Calculated properties

PBEsol run on MoP (P-6m2), (11-20) surface, 6.4 Å film finished: density of states within about 0.2 eV of the Fermi level = 0.746 states/eV per atom
PBE run on Sc2AlN3 (I4/mmm), (001) surface, 19.5 Å film finished: electron affinity = 2.99 eV
PBEsol run on Ga2In3As5 (Cm), Zn substituting for In (site 3 of 3), 1 in 9 (remark: doubtful) finished: substitution energy = 0.36 eV
PBE run on VTaO4 (Cmmm), (100) surface, 13.2 Å film finished: surface energy = 0.85 J/m²
PBE run on ZrTiSi4 (F222), (110) surface, 4.3 Å film (remark: doubtful) finished: work function = 3.65 eV
r2SCAN+D3(BJ)-ATM run on InGa3As4 (P-43m), neutral In vacancy, 32-atom cell, from the pure elements (remark: doubtful: it includes the strain energy of another functional's geometry) finished: formation energy = 3.75 eV
r2SCAN run on (110)-oriented CoPtAgAl surface (F-43m), 6.4 Å film finished: spin polarisation near the Fermi level = -23.06 %
PBEsol run on (110)-oriented Fe5Co2 surface (C2/m), 3.8 Å film finished: spin polarisation near the Fermi level = -65.38 %, largest spin moment on one atom = 2.749 μB
r2SCAN+rVV10 run on 1T'-MoTe2, 2D sheet, 1 layer finished: density of states within about 0.2 eV of the Fermi level = 0.175 states/eV per atom
WC run on (110)-oriented CsCl-type TiFe surface, 8.2 Å film finished: density of states within about 0.2 eV of the Fermi level = 0.994 states/eV per atom
PBEsol+D3(BJ) run on (110)-oriented SrCaPCl surface (P4/mmm), 15.2 Å film (remark: doubtful: it includes the strain energy of another functional's geometry) finished: surface energy = 0.56 J/m²
LDA run on ordered Mg0.5Zn0.5O (P3m1), N_{O} center (site 7 of 8), 4.17% N (remark: doubtful) finished: net spin moment of the cell = 0.362 μB, largest spin moment on one atom = 0.142 μB
PBEsol run on Zr4CAs4 (I4/mmm), (100) surface, 9.3 Å film finished: mean distance to the nearest neighbour = 2.448 Å, distance between the film's outermost nuclei = 7.896 Å, shortest distance between two atoms = 2.035 Å
LDA run on (11-20)-oriented Mg2PCl surface (P-6m2), 9.0 Å film finished: electron affinity = 3.81 eV
PBEsol run on InSn (C2/m) finished: volume = 25.8 Å³ per atom
WC run on Rb3Bi, (0001) slab, about 12 Å thick, with Cs for the outermost Rb finished: electron affinity = 1.78 eV